Task: estimate the r2SCAN result for a (212)-oriented tetragonal MgNi surface in P4/mmm, No. 123 (non-spin-polarized).
Answer: E_surf 1.6 J m-2

Task: estimate the r2SCAN result for a (100)-oriented orthorhombic LaScO3 surface in Pnma, No. 62.
Answer: E_surf 1.2 J m-2